First-principles data

Calculations on TlPbI3 (space group Cmcm) (+3.6% biaxial strain in the (001) plane) with PBEsol yield a CBM effective mass of 0.37 m_e.

With r2SCAN, we obtain for BeCd5S4Te2 (space group P3m1) a C33 of 101.9 GPa, a C44 of 14.07 GPa, a ν_VRH of 0.355, a speed of sound (longitudinal, polycrystalline) of 3.976 km s⁻¹, a polycrystalline transverse sound velocity of 1.887 km s⁻¹ and an elastic Debye temperature θ_D of 212.0 K.

With PBEsol, we obtain for CdMnSi (space group P4/nmm) (keeping the MgMnSi lattice) a magnetization M of 0.56 μB/atom.

Calculations on MgSnSe2 (space group P4/nmm) with N12-SX yield a calculated direct band gap of 0.565 eV and a median photon energy of the optical transitions of 2.504 eV.

Calculations on C10H8N6 (space group P21) (at 1.5 GPa) with r2SCAN+D3(BJ) (remark: doubtful) yield a directionally averaged hole effective mass (harmonic mean) of 4.774 m_e.

With HSE06, we obtain for Sr2ZrTaO6 (space group Fm-3m) a bulk modulus B_0 of 183 GPa.

Calculations on ordered Sc0.5Al0.25Ga0.25N (space group Pm) (under an applied pressure of 10 GPa) with PBEsol yield a volume per atom of 11.2 Å³/atom.

With r2SCAN0, we obtain for Rb2HgSe2 (space group C2/m) a calculated direct band gap of 3.250 eV.